HSE06 on r²SCAN geometries predicts that an In atom (bonded to 4 O and 1 H; to 5 O without the defect; 1.99 Å from the defect) at an O vacancy with one H 3.7 Å away (charge -1; as H on metal; the missing O was bonded to 3 In; the metals nearest to the vacant site are In at 1.9 Å, In at 2.0 Å, In at 2.4 Å, In at 2.7 Å and Zn at 4.0 Å) in amorphous In-Zn oxide (In:Zn = 5:1) (remark: such values missed their lab check, which had only other elements; a learned potential made the glass; the structure isn't a minimum in HSE06; it may ionize in a larger cell; metals trap two of the electrons, and in HSE06 such forms are almost never as stable as charge +1) has a ¹¹⁵In quadrupolar coupling constant C_Q of 200 MHz.

LAK on r²SCAN geometries predicts that an In atom (bonded to 6 O at 2.01 to 2.58 Å) in amorphous indium-zinc oxide (2:1 In:Zn) (defect-free quenched configuration #8) (remark: such values missed their lab check, which had only other elements; a learned potential made the glass; the sign means little, as η is near 1) has a ¹¹⁵In quadrupolar coupling constant C_Q of -339 MHz.